| formula | symmetry | case | theory | remark | result |
|---|---|---|---|---|---|
| Ta$_5$Co | Cmmm, No. 65 | - | EAM (force field) | - | average volume per atom 16.9 Å³ per atom |
| Hf$_3$Sn$_2$S$_2$Se$_8$ | P$\bar{3}$m1, No. 164 | Pb-for-Sn substitution (Pb$_\text{Sn}$), 1-in-6 replacement | mBEEF | doubtful: it includes the strain energy of another functional's geometry | ΔE$_{sub}$ 1.20 eV |
| indium sulfide | Pbam, No. 55 | free-standing 2D crystal, layer count 2 | mTASK | - | valence band maximum below the vacuum level 6.65 eV |
| Y2Au3Ga4Al | C222 | Zr substituting for Y, 1 in 6 | hybrid DFT (HSE06) | - | DOS near E$_F$ (about ±0.4 eV) 0.298 states/eV per atom |